Simulation summary

formula & symmetry & case & functional & typical distance from V to the nearest V [Å] & typical distance from V to the nearest Si [Å] & typical distance from Si to the nearest Si [Å] \\
\hline
vanadium disilicide & P6$_{2}$22, no. 180 & antisite mixing between the sublattices, long-range order parameter 0.76, where 1 is ordered and 0 random & PBEsol & 2.79 & 2.46 & 2.46 \\